DFT results

## amorphous In-Zn-O with In:Zn = 1:2, O atom (bonded to 2 In and 1 Zn; to 2 In and 2 Zn without the defect; 3.26 Å from the defect) at an O vacancy holding one H (charge -1; as H on metal; the missing O was bonded to 3 In and 2 Zn; nearest metals In at 1.8 Å, Zn at 2.1 Å, In at 2.3 Å, In at 2.8 Å and Zn at 2.9 Å)
r2SCAN results
remark: such values missed their lab check; a learned potential made the glass; it may ionize in a larger cell; metals trap two of the electrons, and in HSE06 such forms are almost never as stable as charge +1
¹⁷O quadrupolar coupling constant C_Q: 5.31 MHz
η (EFG): 0.62

## amorphous Ga-Zn-O with Ga:Zn = 1:5, O atom (bonded to 3 Ga at 1.87 to 1.92 Å), defect-free, quenched sample 7
LAK on r²SCAN geometries results
remark: such values missed their lab check; a learned potential made the glass
¹⁷O quadrupolar coupling constant C_Q: 4.17 MHz

## amorphous Ga-Zn-O with Ga:Zn = 2:1, O atom (bonded to 2 Ga and 2 Zn; 3.24 Å from the defect) at interstitial H (charge -1; as a hydroxyl; nearest metals Ga at 2.4 Å, Zn at 2.5 Å, Zn at 2.7 Å, Ga at 3.2 Å and Ga at 3.2 Å)
LAK on r²SCAN geometries results
remark: such values missed their lab check; a learned potential made the glass; metals trap two of the electrons
¹⁷O quadrupolar coupling constant C_Q: 1.95 MHz

## amorphous In-Zn oxide (In:Zn = 5:1), O atom (bonded to 3 In at 2.11 Å), defect-free, quenched sample 5
LAK on r²SCAN geometries results
remark: such values missed their lab check; a learned potential made the glass
¹⁷O quadrupolar coupling constant C_Q: 2.90 MHz

## amorphous In-Ga-O with In:Ga = 1:5, O atom (bonded to 3 Ga; 2.65 Å from the defect) at interstitial H (charge -1; as a hydroxyl; nearest metals Ga at 2.5 Å, Ga at 2.5 Å, Ga at 2.6 Å, Ga at 2.6 Å and Ga at 3.0 Å)
r2SCAN results
remark: such values missed their lab check; a learned potential made the glass; metals trap two of the electrons, and in HSE06 such forms are almost never as stable as charge +1
¹⁷O quadrupolar coupling constant C_Q: 5.48 MHz
η (EFG): 0.16

## a-In–Ga–Zn–O with cation ratio In:Ga:Zn = 2:3:1, O atom (bonded to 1 In and 2 Ga; to 1 In, 2 Ga and 1 Zn without the defect; 2.62 Å from the defect) at an O vacancy with one H 6.0 Å away (charge -1; as H on metal; the missing O was bonded to 1 In and 2 Ga; the metals nearest to the vacant site are In at 2.0 Å, Zn at 2.3 Å, Ga at 2.5 Å, Ga at 3.0 Å and In at 3.1 Å)
HSE06 on r²SCAN geometries results
remark: such values missed their lab check; a learned potential made the glass; it may ionize in a larger cell; metals trap two of the electrons, and in HSE06 such forms are almost never as stable as charge +1
¹⁷O quadrupolar coupling constant C_Q: 4.25 MHz

## a-In–Ga–Zn–O with cation ratio In:Ga:Zn = 1:3:6, O atom (bonded to 1 In, 1 Ga and 2 Zn at 1.88 to 2.14 Å), defect-free, quenched sample 5
LAK on r²SCAN geometries results
remark: such values missed their lab check; a learned potential made the glass
¹⁷O quadrupolar coupling constant C_Q: -3.06 MHz

## amorphous In-Ga oxide (In:Ga = 2:1), O atom (bonded to 3 In; 3.15 Å from the defect) at an O vacancy holding one H (charge -1; as H on metal; the missing O was bonded to 2 In and 1 Ga; nearest metals Ga at 1.9 Å, In at 2.1 Å, In at 2.3 Å, In at 3.2 Å and Ga at 3.3 Å)
r2SCAN results
remark: such values missed their lab check; a learned potential made the glass; metals trap two of the electrons, and in HSE06 such forms are almost never as stable as charge +1
¹⁷O quadrupolar coupling constant C_Q: 3.23 MHz
η (EFG): 0.59

## amorphous In-Zn-O with In:Zn = 2:1, O atom (bonded to 3 In; 2.70 Å from the defect) at an O vacancy (charge +2; the missing O was bonded to 3 In; nearest metals In at 2.4 Å, In at 2.5 Å, Zn at 2.8 Å, In at 3.2 Å and In at 3.4 Å)
r2SCAN results
remark: such values missed their lab check; a learned potential made the glass
¹⁷O quadrupolar coupling constant C_Q: 5.49 MHz
η (EFG): 0.82

## amorphous In-Ga-Zn oxide (In:Ga:Zn = 1:4:1), O atom (bonded to 2 In and 1 Ga; 3.01 Å from the defect) at interstitial H (charge +1; as a hydroxyl; nearest metals Ga at 2.4 Å, Ga at 2.6 Å, In at 2.6 Å, Zn at 2.8 Å and In at 3.3 Å)
r2SCAN results
remark: such values missed their lab check; a learned potential made the glass; includes a lasting rearrangement of the glass
¹⁷O quadrupolar coupling constant C_Q: 5.95 MHz
η (EFG): 0.12

## a-In–Ga–Zn–O with cation ratio In:Ga:Zn = 2:1:2, O atom (bonded to 2 In and 1 Zn at 1.95 to 2.13 Å), defect-free, quenched sample 7
LAK on r²SCAN geometries results
remark: such values missed their lab check; a learned potential made the glass
¹⁷O quadrupolar coupling constant C_Q: 3.11 MHz

## amorphous In-Zn oxide (In:Zn = 1:5), O atom (bonded to 2 In and 2 Zn; 3.18 Å from the defect) at interstitial H (charge +1; as a hydroxyl; nearest metals Zn at 2.2 Å, Zn at 2.4 Å, Zn at 2.5 Å, Zn at 2.6 Å and Zn at 3.0 Å)
r2SCAN results
remark: such values missed their lab check; a learned potential made the glass; includes a lasting rearrangement of the glass
¹⁷O quadrupolar coupling constant C_Q: 2.50 MHz
η (EFG): 0.49

## amorphous In-Ga oxide (In:Ga = 3:1), O atom (bonded to 4 In at 2.06 to 2.23 Å), defect-free, quenched sample 8
r²SCAN with semicore states results
remark: such values missed their lab check; a learned potential made the glass
¹⁷O quadrupolar coupling constant C_Q: 2.48 MHz

## a-In–Ga–Zn–O with cation ratio In:Ga:Zn = 3:2:1, O atom (bonded to 2 In and 2 Ga; 3.11 Å from the defect) at an O vacancy holding one H (charge -1; as H on metal; the missing O was bonded to 1 In, 1 Ga and 1 Zn; nearest metals In at 1.7 Å, Ga at 1.8 Å, Ga at 2.7 Å, Ga at 3.1 Å and In at 3.7 Å)
r2SCAN results
remark: such values missed their lab check; a learned potential made the glass; metals trap two of the electrons, and in HSE06 such forms are almost never as stable as charge +1; includes a lasting rearrangement of the glass
¹⁷O quadrupolar coupling constant C_Q: -2.16 MHz
η (EFG): 0.50

## amorphous Ga-Zn-O with Ga:Zn = 5:1, O atom (bonded to 2 Ga and 1 Zn; 3.11 Å from the defect) at interstitial H (charge +1; as a hydroxyl; nearest metals Ga at 2.3 Å, Ga at 2.4 Å, Ga at 2.7 Å, Ga at 2.9 Å and Ga at 3.1 Å)
r2SCAN results
remark: such values missed their lab check; a learned potential made the glass
¹⁷O quadrupolar coupling constant C_Q: 5.87 MHz
η (EFG): 0.58

## amorphous InGaZnO4 (cooled at 3 K/ps), O atom (bonded to 2 In, 1 Ga and 1 Zn; 3.72 Å from the defect) at interstitial H (charge +1; as a hydroxyl; nearest metals Ga at 2.4 Å, Zn at 2.5 Å, In at 2.9 Å, Zn at 3.0 Å and Ga at 3.3 Å)
LAK on r²SCAN geometries results
remark: such values missed their lab check; a learned potential made the glass
¹⁷O quadrupolar coupling constant C_Q: -1.51 MHz

## amorphous In-Ga-Zn oxide (In:Ga:Zn = 3:1:1), O atom (bonded to 3 In; 3.25 Å from the defect) at an O vacancy (charge 0; the missing O was bonded to 3 In and 1 Zn; nearest metals In at 1.8 Å, In at 2.1 Å, Zn at 2.4 Å, In at 2.4 Å and Ga at 2.9 Å)
LAK on r²SCAN geometries results
remark: such values missed their lab check; a learned potential made the glass
¹⁷O quadrupolar coupling constant C_Q: 3.51 MHz

## a-In–Ga–Zn–O with cation ratio In:Ga:Zn = 1:2:1, O atom (bonded to 2 Ga and 2 Zn; to 2 Ga and 1 Zn without the defect; 3.66 Å from the defect) at an O vacancy holding one H (charge -1; as H on metal; the missing O was bonded to 1 In and 2 Ga; nearest metals Ga at 1.7 Å, Ga at 2.1 Å, Ga at 2.5 Å, In at 3.2 Å and In at 3.4 Å)
LAK on r²SCAN geometries results
remark: such values missed their lab check; a learned potential made the glass; metals trap two of the electrons, and in HSE06 such forms are almost never as stable as charge +1; includes a lasting rearrangement of the glass
¹⁷O quadrupolar coupling constant C_Q: 2.37 MHz

## a-In–Ga–Zn–O with cation ratio In:Ga:Zn = 2:1:3, O atom (bonded to 1 In, 1 Ga and 1 Zn; to 1 In, 1 Ga and 2 Zn without the defect; 2.63 Å from the defect) at an O vacancy holding one H (charge +1; as H on metal; the missing O was bonded to 2 In, 1 Ga and 1 Zn; nearest metals Ga at 1.7 Å, In at 2.2 Å, In at 2.5 Å, Zn at 2.5 Å and Ga at 3.2 Å)
LAK on r²SCAN geometries results
remark: such values missed their lab check; a learned potential made the glass
¹⁷O quadrupolar coupling constant C_Q: 4.68 MHz

## amorphous In-Ga-O with In:Ga = 1:2, O atom (bonded to 3 Ga; 3.10 Å from the defect) at interstitial H (charge -1; as H on metal; nearest metals In at 1.8 Å, Ga at 2.3 Å, Ga at 2.5 Å, In at 3.0 Å and In at 3.1 Å)
r2SCAN results
remark: such values missed their lab check; a learned potential made the glass; usually not the lowest form at this charge
¹⁷O quadrupolar coupling constant C_Q: 4.33 MHz
η (EFG): 0.59

## amorphous Ga-Zn-O with Ga:Zn = 1:1, O atom (bonded to 3 Ga; 3.65 Å from the defect) at interstitial H (charge -1; as H on metal; nearest metals Zn at 1.7 Å, Zn at 1.7 Å, Zn at 3.2 Å, Ga at 3.3 Å and Ga at 3.3 Å)
LAK on r²SCAN geometries results
remark: such values missed their lab check; a learned potential made the glass; usually not the lowest form at this charge
¹⁷O quadrupolar coupling constant C_Q: 5.18 MHz

## amorphous Ga-Zn-O with Ga:Zn = 1:2, O atom (bonded to 1 Ga and 2 Zn; 3.46 Å from the defect) at interstitial H (charge +1; as a hydroxyl; nearest metals Ga at 2.5 Å, Zn at 2.6 Å, Zn at 2.7 Å, Ga at 2.8 Å and Zn at 3.0 Å)
HSE06 on r²SCAN geometries results
remark: such values missed their lab check; a learned potential made the glass; includes a lasting rearrangement of the glass; the sign means little, as η is near 1
¹⁷O quadrupolar coupling constant C_Q: 5.33 MHz

## a-In–Ga–Zn–O with cation ratio In:Ga:Zn = 10:1:1, O atom (bonded to 4 In at 2.09 to 2.21 Å), defect-free, quenched sample 6
LAK on r²SCAN geometries results
remark: such values missed their lab check; a learned potential made the glass
¹⁷O quadrupolar coupling constant C_Q: 2.02 MHz

## a-In–Ga–Zn–O with cation ratio In:Ga:Zn = 5:1:6, O atom (bonded to 3 In and 1 Zn; 3.26 Å from the defect) at interstitial H (charge -1; as a hydroxyl; nearest metals Zn at 2.4 Å, Zn at 2.4 Å, Zn at 2.4 Å, Ga at 2.6 Å and In at 2.7 Å)
r2SCAN results
remark: such values missed their lab check; a learned potential made the glass; it may ionize in a larger cell; metals trap two of the electrons, and in HSE06 such forms are almost never as stable as charge +1; includes a lasting rearrangement of the glass
¹⁷O quadrupolar coupling constant C_Q: 3.10 MHz
η (EFG): 0.26